Cd2HgSSe2 (space group Cmc21) | HSE06 hybrid DFT | calculated smallest valence-to-conduction band gap at the same k-point: 1.171 eV | direction-averaged hole mass m_h (harmonic mean): 0.295 m₀